Within rev-vdW-DF2, atomic H on tetragonal-phase MoSi2(112), Si termination, precovered by 2.4 (CH3)3CN groups per nm² (surface cell area 1.65 nm²) is found to have a q_ads (Bader) of -0.64 e, an adsorption-induced work function shift Δφ of 0.02 eV and a highest harmonic wavenumber of the adsorbate of 1962 cm^-1.
O3(ad) → O2(ad) + O(ad) on Cp/Rh(211) (Cp precoverage 1.7 × 10¹⁴ cm⁻²) (surface cell area 1.78 nm²) was studied in RPBE//rev-vdW-DF2 (remark: an adsorbed state may be short-lived; it may split as it lands; the search may have missed a lower arrangement of the layer; no saddle was found on the path), where its top of the proposed energy profile, referenced to the adsorbed reactant equals 0.00 eV.
The reaction O-AlMeCl* + N2H4 → O-AlCl(NHNH2)* + CH4 (co-reactant's ligand exchange; following O-H* + AlMe2Cl → O-AlMeCl* + CH4; the grafted Al is bonded to one O and one OH of the surface) on α-cristobalite SiO2(101) with 4.9 single silanols per nm² (1.63 nm² cell) was studied in HSE06-D3(BJ)//r2SCAN+rVV10 (remark: r2SCAN+rVV10 missed its lab check on barriers; a lower path may exist), where its barrier height ΔE‡ referenced to the adsorbed reactant state equals 1.39 eV, its energy of the transition state with respect to the infinitely separated reactants equals 0.09 eV and its reverse activation energy relative to the adsorbed products equals 1.02 eV.
An N atom (in C8H24N4Ta; bonded to 2 C and Ta, and to Hf of the surface; one of 2 alike) of the adsorbed product of the step O-H* + Ta(NMe2)5 → O-Ta(NMe2)4* + HNMe2 on monoclinic HfO2(001) hydroxylated to 7.6 bridged OH groups/nm² (adsorbate coverage of 0.95 per nm²) was studied in r2SCAN+rVV10 (remark: the product may have lower forms), where its smallest bonded N–C distance equals 1.46 Å, its maximum bond distance r_max(N–C) equals 1.47 Å, its bonded N–Ta distance equals 2.36 Å, its nitrogen–hafnium bond distance to the surface equals 2.32 Å and its vertical distance above the highest heavy atom of the adsorbate-free surface equals 1.2 Å.
an isolated Ga adatom on H-terminated Si(100)-(2×1) (one H per dimer atom) was studied in transition-state theory on r2SCAN+rVV10 (remark: this method missed its lab check on barriers), where its adatom hop rate per path along the easy diffusion direction at 25 °C equals 1.4e+10 s⁻¹ and its adatom hop rate per path along the easy diffusion direction at 100 °C equals 3.8e+10 s⁻¹.
the Mo(111) surface reaction step MoO2I2(s) + BH2(s) → MoO2I(s) + BH2I(s), with (s) denoting an adsorbed surface species was studied in RPBE//rev-vdW-DF2 (remark: this method puts whole depositions too far uphill; a bond is so stretched that an adsorbate may be little more than its pieces; a pose with a barely broken bond is lower), where its reaction energy relative to isolated adsorbed species, without coadsorbate interactions equals 3.24 eV.
the ligand-exchange equilibrium [ReO3(OH)(H2O)] + C2H5NO2 ⇌ [ReO3(C2H4NO2)(H2O)] + H2O in water (ligand, in any protonation state: glycinate) was studied in ωB97M-V/SMD//B3LYP-D4 with no outer waters (remark: not checked against measurements, and ωB97M-V/SMD's mean absolute error on binding constants is 9.3 log units), where its logarithm of the equilibrium constant (log_10 K) at 25 °C equals 3.6 and its standard Gibbs free energy of reaction at 25 °C equals -20.7 kJ mol⁻¹.
Within r2SCAN, an O atom (bonded to 3 Ga; 3.48 Å from the defect) (the lower in shift of 2 such) at an O vacancy (charge +2; the missing O was bonded to 3 Ga; nearest metals Ga at 2.2 Å, Ga at 2.6 Å, Ga at 2.9 Å, Ga at 3.1 Å and Ga at 3.1 Å) in amorphous In-Ga oxide (In:Ga = 1:5) (remark: not checked against measurements; a learned potential made the glass; without the cell's charged background, about 0.2 eV higher per unit of positive charge; with the core hole its sign may differ) is found to have an O 1s binding energy shift in the initial-state approximation, relative to the O mean in the pristine film of 0.45 eV and an initial-state oxygen 1s core-electron binding energy minus that of the same atom without the defect of 0.13 eV.
The C-S pair (C_Si–S_C) in 4H-silicon carbide (4H polytype, charge +1, spin 1/2, on the hexagonal site of C and the quasi-cubic site of Si, about Cs symmetry, nucleus: Si with 4 C at 1.87 to 1.89 Å, 2.61 Å from the atom with the most spin, mean of 2 alike) was studied in HSE06 (remark: the isotropic part lacks core polarization), where its ²⁹Si isotropic hyperfine coupling constant equals -53.7 MHz and its ²⁹Si anisotropic hyperfine parameter b (with A∥ = a + 2b) equals -2.75 MHz.
Within RPBE//rev-vdW-DF2, HCl* → Cl* + H* on Si-terminated CoSi2(111) with 5.4 N/nm² precoverage (surface cell area 1.12 nm²) (remark: the surface itself rearranges; the layer rearranges into a lower form than its reference; counts from the reactant's rearranged layer; may include a further rebuilding of the surface; the layer is metastable) is found to have a reverse barrier height, E_b,rev, from products at infinite separation on the surface of 1.16 eV.
gaseous InClBr2 (name: dibromochloroindium) was studied in G0W0@ωB97X-D3(BJ)//ωB97X-D3(BJ) (remark: not checked against measurements), where its binding energy of occupied level 8 counted down from the HOMO, degenerate levels counted once equals 24.0 eV, its binding energy of occupied level 9 counted down from the HOMO, degenerate levels counted once equals 24.2 eV, its binding energy of occupied level 10 counted down from the HOMO, degenerate levels counted once equals 24.7 eV, its binding energy of occupied level 11 counted down from the HOMO, degenerate levels counted once equals 26.5 eV, its binding energy of occupied level 12 counted down from the HOMO, degenerate levels counted once equals 26.5 eV and its binding energy of occupied level 13 counted down from the HOMO, degenerate levels counted once equals 26.7 eV.
Within r2SCAN+rVV10, a shorted capacitor of tetragonal (P4mm) PbZr0.5Ti0.5O3 (001) between Ir(001) electrodes (17 cation planes thick, ending in PbO, ordered alloy, fcc Ir strained to fit the film, abrupt single-domain model, planes counted from the interface that the polarization points away from) (remark: not checked against measurements) is found to have a polar cation–anion offset (out of plane, cation plane no. 13) of 0.49 Å, a polar cation–anion offset (out of plane, cation plane no. 14) of 0.37 Å, a polar cation–anion offset (out of plane, cation plane no. 15) of 0.48 Å, a polar cation–anion offset (out of plane, cation plane no. 16) of 0.38 Å and a polar cation–anion offset (out of plane, cation plane no. 17) of 0.40 Å.
a shorted capacitor of wurtzite AlN (0001) between O-ended IrO2(101) electrodes (8 cation planes thick, rutile IrO2 strained to fit the film, single domain, polarized from bottom to top, with one N vacancy in the outermost layer at the top interface, one per 50 Å², neutral cell) was studied in PBEsol on r2SCAN+rVV10 geometries (remark: not checked against measurements; an electrode reconstructed), where its uncorrected E_vac relative to N2 at 0 K equals 3.19 eV.
B-site Mn in cubic boron nitride (defect charge 0, total spin 2, point group approx. D2d) was studied in DD-PBE0 on HSE06 geometries (remark: the ground state is unsure), where its combined contribution of all boron atoms to the net spin magnetisation equals 0.19 electrons, its combined contribution of all manganese atoms to the net spin magnetisation equals 3.49 electrons and its combined contribution of all nitrogen atoms to the net spin magnetisation equals 0.32 electrons.
RhCl(CO)2 adsorbed on Al/Rh-terminated RhAl(110) precovered with 3.0 CH3CH(CH2)CH3 per nm² (1.01 nm² cell) was studied in RPBE//rev-vdW-DF2 (remark: the same calculation in rev-vdW-DF2 missed its lab check on clean surfaces; an adsorbed state may be short-lived; it may split as it lands), where its shift in adsorption energy vs. the clean surface (positive if weaker) equals 1.03 eV.
Within binary-encounter-Bethe (BEB) theory on G0W0 levels//ωB97X-D3(BJ), gaseous Zr(OiPr) (name: isopropoxozirconium) (remark: not checked against measurements) is found to have a total EI cross section (8 eV) of 1.77 Å², a total EI cross section (10 eV) of 3.36 Å², a total EI cross section (12 eV) of 4.67 Å², a total EI cross section (15 eV) of 6.68 Å², a total EI cross section (20 eV) of 10.1 Å² and a total EI cross section (30 eV) of 14.3 Å².
Ru(Me-amd)2(CO)2 adsorbed on Ru(0001) precovered with 1.3 Me-amd per nm² (1.59 nm² cell, Me-amd: N,N'-dimethylacetamidinate) was studied in RPBE//rev-vdW-DF2 (remark: the same calculation in rev-vdW-DF2 missed its lab check on clean surfaces; the search may have missed a lower arrangement of the layer), where its binding energy to the surface (negative if bound) equals -0.05 eV and its shift in adsorption energy vs. the clean surface (positive if weaker) equals 0.74 eV.
Within BEEF-vdW on rev-vdW-DF2 geometries, an ordered monolayer of the thiol C11H22S (R-SH → RS* + H*, R = undec-10-enyl, H* on a surface anion) on wurtzite ZnO, clean (10-10) surface (packing density 3.98 molecules/nm², 2 per supercell) (remark: this kind of calculation missed its lab check; such changes were mostly too negative) is found to have a coating-induced vacuum level shift without band bending of -0.43 eV.
Within rev-vdW-DF2, SiH3N(CH3)2 adsorbed on Ni-terminated δ-Ni2Si(100) (axes b < a < c) precovered with 2.9 CH2CHCH2 per nm² (1.05 nm² cell) (remark: this method missed its lab check on clean surfaces; the layer rearranges into a higher form than its reference, and a lower one may exist; it may split as it lands) is found to have a binding energy to the surface (negative if bound) of -1.35 eV.
an H-occupied O vacancy in amorphous In-Ta oxide with In:Ta = 5:1 (site-averaged) was studied in HSE06 (relaxed in HSE06) (remark: a learned potential made the glass; not checked against measurements; the RPA puts such levels lower in energy; single trapped electrons weren't searched, and may be lower in hybrids; at some sites another trap is over 1 eV lower), where its transition level (+1/−1) below E_c equals -0.63 eV and its CTL (+1/-1) depth from the CBM, including any downhill hop at each charge equals -0.77 eV.
An In atom (bonded to 5 O; 2.51 Å from the defect) at an O vacancy with one H 4.2 Å away (charge +1; as H on metal; the missing O was bonded to 3 In and 1 Zn; the metals nearest to the vacant site are In at 2.0 Å, In at 2.3 Å, In at 2.5 Å, Zn at 2.6 Å and Zn at 2.6 Å) in amorphous In-Zn oxide (In:Zn = 1:1) was studied in LAK on r2SCAN geometries (remark: such values missed their lab check, which had only other elements; a learned potential made the glass), where its C_Q (e²qQ/h) of ¹¹⁵In equals 197 MHz.
An S atom (in F3S, which has no bond to the surface; bonded to 3 F) of reacted SF6 (split into F3S (with no bond to the surface) and 3 × F (on Cu)) on clean Cu(100) (adsorbate coverage of 0.99 per nm²) was studied in r2SCAN ΔSCF on r2SCAN+rVV10 geometries (remark: not checked against measurements; other products may be lower), where its S 2p3/2 binding-energy shift excluding final-state relaxation, with the pre-adsorption surface work function added (reference: S bonded to 6 F in gas-phase SF6) equals -2.97 eV.
Within RPBE on r2SCAN geometries, Ag diffusion by exchange with a vacancy in AlMo3 (space group Pm-3n, cubic) (on the Mo sublattice, in a pair with one Mo vacancy) (remark: not checked against measurements) is found to have a solute–vacancy binding energy (positive = attractive) of 1.32 eV.
Ga-site Ta in zinc-blende gallium arsenide (minimum-energy configuration at every charge state) was studied in r2SCAN, where its Ω_rel at q = 0 equals 7.9 Å³, its formation energy sensitivity to equibiaxial tensile strain in the (001) plane for the defect with charge 0, ∂E_form/∂ε equals -41 meV/% and its dE_f/dε (uniaxial stress ∥ [110], tensile ε > 0, q = 0) equals -20 meV/%.